{"compound": "Ag4HgGe2S7", "space_group": "Cc", "method": "r2SCAN", "elastic stiffness C44 [GPa]": 14.1, "elastic stiffness C55 [GPa]": 17.1, "elastic stiffness C66 [GPa]": 11.6, "elastic stiffness C15 [GPa]": 7.0, "elastic stiffness C25 [GPa]": 1.4, "elastic stiffness C35 [GPa]": 5.9}
{"compound": "NiMnV4O12", "space_group": "C2", "method": "r2SCAN+U and HSE06", "elastic stiffness C44 [GPa]": 26.7, "elastic stiffness C55 [GPa]": 32.8, "elastic stiffness C66 [GPa]": 45.2, "elastic stiffness C15 [GPa]": -0.8, "elastic stiffness C25 [GPa]": -6.2, "elastic stiffness C35 [GPa]": -0.7}
{"compound": "Zn2SnGeP4", "space_group": "I-4", "method": "r2SCAN", "elastic stiffness C16 [GPa]": -0.5}
{"compound": "SbP3O9", "space_group": "Cc", "method": "r2SCAN", "elastic stiffness C46 [GPa]": 10.5}
{"compound": "Ba4Zn3F14", "space_group": "P-62m", "method": "r2SCAN", "elastic stiffness C11 [GPa]": 107, "elastic stiffness C12 [GPa]": 51.1, "elastic stiffness C13 [GPa]": 55.0, "elastic stiffness C33 [GPa]": 98.8, "elastic stiffness C44 [GPa]": 28.7}
{"compound": "LuFe2O4", "space_group": "Pm", "method": "r2SCAN+U and HSE06", "elastic stiffness C44 [GPa]": 100, "elastic stiffness C55 [GPa]": 80.6, "elastic stiffness C66 [GPa]": 66.9, "elastic stiffness C15 [GPa]": -4.8, "elastic stiffness C25 [GPa]": 1.7, "elastic stiffness C35 [GPa]": -3.9}
{"compound": "Rb2TiSi6O15", "space_group": "Cc", "method": "r2SCAN", "elastic stiffness C46 [GPa]": -8.3}
{"compound": "Na2CdGe2S6", "space_group": "Cc", "method": "r2SCAN", "elastic stiffness C46 [GPa]": 2.6}
{"compound": "Ag2HgSiSe3S", "space_group": "Cm", "method": "r2SCAN+rVV10 and r2SCAN", "elastic stiffness C11 [GPa]": 61.5, "elastic stiffness C12 [GPa]": 39.1, "elastic stiffness C13 [GPa]": 46.6, "elastic stiffness C22 [GPa]": 60.7, "elastic stiffness C23 [GPa]": 33.6, "elastic stiffness C33 [GPa]": 55.2}
{"compound": "SnB2O3F2", "space_group": "P31m", "method": "r2SCAN", "elastic stiffness C11 [GPa]": 244, "elastic stiffness C12 [GPa]": 64.2, "elastic stiffness C13 [GPa]": 17.6, "elastic stiffness C33 [GPa]": 53.9, "elastic stiffness C44 [GPa]": 31.8, "elastic stiffness C15 [GPa]": 6.2}
{"compound": "MgHgSi2As4", "space_group": "I-4", "method": "r2SCAN", "elastic stiffness C16 [GPa]": -1.8}
{"compound": "BaMg2Ga2N4", "space_group": "Cm", "method": "r2SCAN", "elastic stiffness C44 [GPa]": 85.1, "elastic stiffness C55 [GPa]": 92.7, "elastic stiffness C66 [GPa]": 88.1, "elastic stiffness C15 [GPa]": 7.7, "elastic stiffness C25 [GPa]": 1.5, "elastic stiffness C35 [GPa]": -10.2}
{"compound": "SnGeVO6", "space_group": "P42nm", "method": "r2SCAN+U and HSE06", "elastic stiffness C11 [GPa]": 318, "elastic stiffness C12 [GPa]": 195, "elastic stiffness C13 [GPa]": 170, "elastic stiffness C33 [GPa]": 487, "elastic stiffness C44 [GPa]": 130, "elastic stiffness C66 [GPa]": 235}
{"compound": "BiGeSbO6", "space_group": "P312", "method": "r2SCAN", "elastic stiffness C11 [GPa]": 307, "elastic stiffness C12 [GPa]": 138, "elastic stiffness C13 [GPa]": 101, "elastic stiffness C33 [GPa]": 192, "elastic stiffness C44 [GPa]": 77.1, "elastic stiffness C15 [GPa]": 27.0}
{"compound": "BaSnSi3O9", "space_group": "P-6c2", "method": "r2SCAN", "elastic stiffness C11 [GPa]": 188, "elastic stiffness C12 [GPa]": 76.0, "elastic stiffness C13 [GPa]": 86.1, "elastic stiffness C33 [GPa]": 202, "elastic stiffness C44 [GPa]": 54.4}
{"compound": "SrCa3Cu2O6", "space_group": "Cm", "method": "r2SCAN and HSE06", "elastic stiffness C11 [GPa]": 244, "elastic stiffness C12 [GPa]": 108, "elastic stiffness C13 [GPa]": 62.0, "elastic stiffness C22 [GPa]": 259, "elastic stiffness C23 [GPa]": 48.6, "elastic stiffness C33 [GPa]": 179}
{"compound": "MgFeTi4O10", "space_group": "Amm2", "method": "r2SCAN+U and HSE06", "elastic stiffness C11 [GPa]": 279, "elastic stiffness C12 [GPa]": 117, "elastic stiffness C13 [GPa]": 103, "elastic stiffness C22 [GPa]": 319, "elastic stiffness C23 [GPa]": 158, "elastic stiffness C33 [GPa]": 290}
{"compound": "Na3MoO3F3", "space_group": "R3", "method": "r2SCAN", "elastic stiffness C11 [GPa]": 93.8, "elastic stiffness C12 [GPa]": 39.3, "elastic stiffness C13 [GPa]": 32.5, "elastic stiffness C33 [GPa]": 71.3, "elastic stiffness C44 [GPa]": 28.2, "elastic stiffness C14 [GPa]": 2.2}
{"compound": "AgAuAl2Te4", "space_group": "I-4", "method": "r2SCAN+rVV10 and r2SCAN", "elastic stiffness C16 [GPa]": -0.4}
{"compound": "BaCoTeO6", "space_group": "C2", "method": "r2SCAN+U and HSE06", "elastic stiffness C46 [GPa]": -18.2}
{"compound": "SrAu2GeS4", "space_group": "I222", "method": "r2SCAN+rVV10 and r2SCAN", "elastic stiffness C11 [GPa]": 91.0, "elastic stiffness C12 [GPa]": 19.5, "elastic stiffness C13 [GPa]": 33.9, "elastic stiffness C22 [GPa]": 58.2, "elastic stiffness C23 [GPa]": 24.9, "elastic stiffness C33 [GPa]": 36.9}
{"compound": "AgScV2O7", "space_group": "C2", "method": "r2SCAN", "elastic stiffness C46 [GPa]": 13.0}
{"compound": "La3AuSiS7", "space_group": "P63", "method": "r2SCAN", "elastic stiffness C11 [GPa]": 114, "elastic stiffness C12 [GPa]": 40.4, "elastic stiffness C13 [GPa]": 46.3, "elastic stiffness C33 [GPa]": 116, "elastic stiffness C44 [GPa]": 32.9}
{"compound": "Ca2LaTaN4", "space_group": "Pmn21", "method": "r2SCAN", "elastic stiffness C44 [GPa]": 56.3, "elastic stiffness C55 [GPa]": 58.3, "elastic stiffness C66 [GPa]": 20.8}